First-principles data

- diamond cubic silicon (space group Fd3̄m, #227), Hfᵢ, charge +2, spin 1, about C3v symmetry, nucleus: Si with 4 Si at 2.33 to 2.44 Å and 1 Hf at 2.56 Å, 2.56 Å from the atom with the most spin: PBEsol on HSE06 geometries (remark: the ground state is unsure; the isotropic part lacks core polarization) isotropic ²⁹Si hyperfine coupling a 1.78 MHz, axial ²⁹Si hyperfine coupling b (A∥ = a + 2b) 0.97 MHz